Formula, Space group, System, Functional, Net spin moment of the cell [μB], Largest spin moment on one atom [μB]
germanium(IV) sulfide, "Fdd2, #43", "Fe-on-Ge substitution (site 1 of 2), site fraction 1/12", DFT-LDA, 4, 3.181